Within r2SCAN meta-GGA, a neutral Mn interstitial in ZnMn3O7 (R-3) (44-atom cell) (remark: not the ground state) is found to have a net magnetic moment of the simulation cell (spin only) of 39 μB and a max. atomic spin moment ms of 4.194 μB.